First-principles data

compound  symmetry  system  theory  remark  Seebeck coefficient at 300 K (doping 1e+18 per cm³) [μV/K]  Seebeck coefficient at 300 K (doping 1e+19 per cm³) [μV/K]  Seebeck coefficient at 300 K (doping 1e+20 per cm³) [μV/K]  Seebeck coefficient at 300 K (doping 1e+21 per cm³) [μV/K]
Ag3PSe4  Pmn21  holes  r2SCAN + spin-orbit coupling  The undoped crystal's own electrons and holes change the coefficient by 10 μV/K or more up to 10¹⁹ per cm³ at 900 K, and the second set's often at heavier doping and lower temperature too. Those values hang on the gap, and on giving electrons and holes the same relaxation time. r2SCAN usually makes a gap too narrow. HSE06 gives these bands a gap of 1.40 eV  606  408  218  73